Simulation summary

| Crystal | Space group | Functional | Result |
|---|---|---|---|
| Bi2CdSrNa2 | Pmc21, no. 26 | r2SCAN meta-GGA | energy of formation -0.7 eV/atom |
| KSr2NF2 | P-3m1 | r2SCAN+rVV10 | net moment 0.0 μB/atom |